Within r2SCAN+rVV10, As2Cs3Tl (Ibam) is found to have an As 4s-band center vs. VBM (occupied states) of -9.30 eV, an As 4p orbital occupancy per atom of 4.2 and an As 4p-band center vs. VBM (occupied states) of -0.91 eV.
Cu2F9MgTl3 (P4/mmm) was studied in r2SCAN, where its volume equals 14 Å³/atom.
AcK4O12Pu3 (I4/mmm) was studied in r2SCAN, where its total m_s (with SOC) equals 6.65 μB per formula unit.
Within r2SCAN, InNi2Tb2 (P4/mbm) is found to have an ε_2^inter(3 eV) of 11 and an ε_2^inter(5 eV) of 6.7.